Formula	Space group	Case	Theory	Remark	Energy relative to the unstrained cell [meV/atom]	Mean in-plane stress, positive in tension [GPa]
BaSrTi2O6	I4mm, #107	under biaxial strain of +1.2% in the (001) plane	rigid-ion Morse (force field)	doubtful	2.494	2.607
Zn4S3Se	P3m1, #156	under biaxial strain of +1% in the (0001) plane	PET-OMAD-S (machine-learned potential)	-	1.805	1.429
GaAlNP	P3m1, #156	under biaxial strain of -2% in the (0001) plane	LDA	-	9.219	-4.829
Cs2TlBiBr6	Fm-3m, #225	under biaxial strain of -2.4% in the (001) plane	PET-OMAD-S+D3(BJ) (machine-learned potential)	-	8.272	-1.530